First-principles data

| Compound | System | Functional | Remark | Quadrupole coupling C_Q of ⁷¹Ga [MHz] | Field-gradient asymmetry η |
|---|---|---|---|---|---|
| a-InGaZnO4 | Ga atom (with a share of the trapped electrons; neighbours O at 1.85, 1.86 and 1.93 Å; nearest metal Zn at 2.50 Å; 2.21 Å from the defect) at interstitial H (charge -1; as a hydroxyl; nearest metals Ga at 2.2 Å, Zn at 2.3 Å, Ga at 2.7 Å, Ga at 2.7 Å and In at 3.0 Å) | HSE06 on r2SCAN geometries | such values missed their lab check; a learned potential made the glass; metals trap two of the electrons, and in HSE06 such forms are almost never as stable as charge +1 | 7.5 | 0.54 |